| formula | space group | theory | lattice constant a [Å] | lattice constant b [Å] | lattice constant c [Å] | density [g/cm³] | mean distance to the nearest neighbour [Å] | mean distance from Sb to its 4 nearest neighbours [Å] |
|---|---|---|---|---|---|---|---|---|
| Al3P2Sb | Imm2 | PBEsol | 4.022 | 12.07 | 5.693 | 3.179 | 2.414 | 2.630 |